monoclinic β-Ga2O3 (C2/m) with 2.78% of the O atoms replaced by I (1.6×10²¹ cm⁻³), periodic array of neutral dopants, site beside 3 Ga (1 of them tetrahedral), at the undoped r2SCAN lattice, no spin-orbit coupling by LAK on r²SCAN geometries (remark: not checked against measurements; forms that distort the whole host were lower; the valence band edge is ill-defined) -> calculated mean energy of the I p level in the gap (above the valence band edge) 0.52 eV, calculated bottom of the I p level in the gap (above the valence band edge) 0.14 eV, calculated top of the I p level in the gap (above the valence band edge) 0.81 eV, filling of the I p level in the gap 100 %, share on I of the I p level in the gap 37 %